Simulation summary

Q: What does r²SCAN+rVV10 shifted to the HSE06 gap give for SrAcAsSe (R3m)?
A: The calculated offset of the absorption onset above the band gap is 0.26 eV, the direct absorption onset at α = 10 μm⁻¹ is 2.09 eV, the optical absorption coefficient for vertical transitions at a wavelength of 589 nm is 10 per μm and the photovoltaic efficiency limit of a 0.5 μm film from direct optical transitions is 22.5 %.

Task: estimate the DFT-r2SCAN result for BaPtAuAs₂ (P4/nmm).
Answer: number of electrons in occupied 4s states per As atom 1.8, centre of gravity of the occupied As 4s states with respect to the Fermi energy -11.12 eV, number of electrons in occupied 4p states per As atom 3.9 and centre of gravity of the occupied As 4p states with respect to the Fermi energy -3.57 eV

Q: What does DFT-HSE06 give for BaFeBP₂O₉ (P-1)?
A: The calculated Eg is 4.04 eV.

Q: What does DFT-r2SCAN give for CaLa2Zn9 (R-3m)?
A: The formation energy is -0.29 eV atom⁻¹.

Q: What does DFT-r2SCAN give for NiPtCuGa (Pmmm)?
A: The elastic stiffness constant C11 is 267 GPa, the elastic stiffness constant C12 is 170 GPa, the elastic stiffness constant C13 is 170 GPa, the elastic stiffness constant C22 is 275 GPa, the elastic stiffness constant C23 is 145 GPa and the elastic stiffness constant C33 is 287 GPa.

Q: What does DFT-r2SCAN give for ScHfN (P3m1)?
A: The reflectivity at 450 nm is 35 %, the reflectivity at 550 nm is 41 %, the reflectivity at 633 nm is 42 % and the reflectivity at 650 nm is 41 %.

Task: estimate the DFT-r2SCAN result for YScMo₂C₃ (Cm).
Answer: Y 4d partial density of states at the Fermi level per eV per Y atom 0.30, Sc 3d partial density of states at the Fermi level per eV per Sc atom 0.35, Mo 4d partial density of states at the Fermi level per eV per Mo atom 0.56 and C 2p partial density of states at the Fermi level per eV per C atom 0.12

Q: What does DFT-r2SCAN give for CsNa₃Pa₄O₁₂ (Im-3)?
A: The effective mass of electrons is 6.40 m_e.

Task: estimate the DFT-r2SCAN result for Ti₂TaRh₅ (Pbam).
Answer: real part of the dielectric function at 633 nm 10 and Im(ε) at 633 nm 29

Task: estimate the r²SCAN+rVV10 result for C8H24Cl4N2Pd (P42/mnm).
Answer: minimum H–C interatomic distance 1.09 Å, minimum N–C interatomic distance 1.49 Å and minimum Pd–Cl interatomic distance 2.31 Å

Task: estimate the r²SCAN+rVV10 result for La₈GeSe₄S₃ (R-3m).
Answer: Drude plasma frequency 3.30 eV, root-mean-square Fermi velocity 5.14 ×10⁵ m/s, product of electrical resistivity ρ and carrier mean free path λ 24.7 ×10⁻¹⁶ Ω m², ħω_p,min 2.74 eV, maximum plasma frequency 3.55 eV and ρ × λ (best axis) 21.7 ×10⁻¹⁶ Ω m²

Task: estimate the DFT-r2SCAN result for HfTi₆Mn₂ (C2/m).
Answer: average interband dielectric loss factor ε″ over the 800–2500 nm band 36